Simulation summary

## amorphous In-Ga-Zn-O (In:Ga:Zn = 5:1:6), Zn atom (bonded to 5 O; 3.40 Å from the defect) at interstitial H (charge +1; as a hydroxyl; nearest metals Zn at 2.6 Å, Ga at 2.7 Å, Zn at 2.8 Å, Zn at 2.8 Å and In at 2.9 Å)
r2SCAN meta-GGA results
remark: not checked against measurements; a learned potential made the glass; without the cell's charged background, about 0.2 eV higher per unit of positive charge; with the core hole its sign may differ
initial-state Zn 1s core-level shift (CLS) from the mean Zn binding energy in the defect-free film: -0.28 eV
Zn 1s BE shift (initial state only, same atom, defective minus pristine): 0.09 eV

## one Ga atom on free-standing graphene with a single C vacancy whose 3 rim atoms are replaced by N
RPBE on r2SCAN+rVV10 geometries results
remark: not checked against measurements; leaving the opening costs more
activation energy for penetration of the sheet from the site where it lands: 3.59 eV

## carbon (space group Fd-3m), Ni substitutional, net spin 1 μB at charge +1 and 2 μB at charge 0
r2SCAN meta-GGA results
remark: the spin is unsure; the carrier changes its orbital on the way; from an extrapolated curve; such barriers missed their lab check, and real ones can be far lower
height of the crossing point above the initial-state minimum in the configuration coordinate diagram, hole capture at q = 0: 1.32 eV

## fcc copper, Ru substitutional
RPBE results
remark: the same calculation in PBEsol missed its lab check
elastic dipole P, with Pij = P δij (positive for expansion of the host): 1.9 eV

## reaction of Si(NH2)3–NHCH3 (model compound for SiCN) with HF and the H3O⁺ ion that cleaves the Si–N linkage in water, 3 further explicit waters, etchant at 1 mol/L, its parts already together, associative path
LC-ωPBE-D3(BJ)/SMD//B3LYP-D4 results
remark: this method missed its lab check
relative Gibbs energy of intermediate 3 (adduct, 25 °C, separated reactants = 0): -132.7 kJ/mol
Gibbs free energy of TS4 (Si–F bond formation) relative to the separated reactants at 25 °C: -91.5 kJ/mol
relative Gibbs energy of intermediate 4 (adduct, 25 °C, separated reactants taken as zero): -167.3 kJ/mol
Gibbs free energy at 25 °C of the fifth transition structure (breaking Si–N bond) referenced to the infinitely separated reactants: -123.2 kJ/mol
relative Gibbs energy of the post-reaction complex (25 °C, separated reactants as zero): -215.7 kJ/mol

## Si dangling bond back-bonded to three Si atoms near the interface of a Si(001)/SiO2/HfO2 stack, 0.6 Å into the Si from interface 4, the lower (001) face of Si against SiO2, total charge 0, reaction: Si• + HF → Si-F + H
HSE06 + transition-state theory with a kT/h prefactor results
remark: one path at one site in one model; the released atom ends up bonded, not free; not checked against measurements
log10 kr (s⁻¹, ZPE-corrected, T = 125 °C): -2.9
log10 kr (s⁻¹, ZPE-corrected, T = 400 °C): 3.8

## OH-terminated α-cristobalite SiO2(101) with 4.9 single Si-OH groups per nm², band of the antisymmetric C-H stretch of CH3 bonded to Ga (4 modes per cell) at the reacting site after the step O-H* + GaMe3 → O-GaMe2* + CH4, 1.6 nm² cell
r2SCAN+rVV10 results
remark: the product may have lower forms
⟨d⟩ of the stretching bonds: 1.092 Å
Cartesian force constant of the bonded pair projected onto the bond axis: 30.5 eV/Å²

## Cl segregated at the Σ7 (321)[-111] symmetric tilt grain boundary in fcc Rh, one solute atom per 0.81 nm²
GGA-PBEsol results
remark: only its sign in r2SCAN was checked against measurements
Rice-Wang ΔW_sep per solute, most favorable free-surface site on either side of the fracture (< 0 embrittling): -3.49 eV